Calculated properties

With BLYP, we obtain for CaMg5Se6 [P31m] (remark: doubtful: it includes the strain energy of another functional's geometry) a mixing energy relative to MgSe and CaSe in the P63mc structure of 24.73 meV per atom.
With HSE, we obtain for Ca5MgSe6 [P-62m] (remark: doubtful: the cell and its end members may not have kept one structure) a mixing energy relative to MgSe and CaSe in the P63mc structure of 24.69 meV per atom.